DFT results

With r2SCAN, we obtain for Ti4CuSnC2 [No. 187] a real part ε_1 of the complex permittivity for 633 nm light of 4.7 and an Im(ε) at 633 nm of 20. Calculations on Sc4Se2S [No. 65] with r2SCAN yield a real part ε_1 of the complex permittivity for 633 nm light of -6.4 and an Im(ε) at 633 nm of 13.